First-principles data

When Co on B's site in BN (F-43m) (charge +1, spin 1/2, about Cs symmetry, nucleus: Co with 4 N at 1.74 to 1.75 Å, part of the defect and with the most spin) is calculated with r2SCAN on HSE06 geometries (remark: not checked against measurements), the ⁵⁹Co nuclear quadrupole coupling constant is -107 MHz.
We ran r2SCAN on HSE06 geometries on the point defect Co$_{Ge}$ in rutile germanium oxide (charge 0, spin 1/2, about D2h symmetry, nucleus: Co with 6 O at 1.87 Å, part of the defect and with the most spin) (remark: not checked against measurements) and found that its ⁵⁹Co nuclear quadrupole coupling constant is -124 MHz.